Calculated properties

crystal & space group & system & theory & remark & result \\
\hline
Ni$_{5}$AuCu$_{2}$In$_{4}$ & P3m1, no. 156 & Zn dopant on a Cu site (next to 3 Au, 5 In and 6 Ni), 1/6 substitution & r2SCAN meta-GGA & - & a 4.248 Å; lattice constant c 11.34 Å; mean dopant-site bond length (CN = 14) 2.903 Å; ΔV/V (per-atom volumes) 1.302 % \\
BaNbAs & P4/nmm, no. 129 & neutral Ba self-interstitial, relative to the pure elements, supercell of 48 atoms & rev-vdW-DF2 & doubtful: it includes the strain energy of another functional's geometry & defect formation enthalpy ΔH$_{f}$ 2.21 eV \\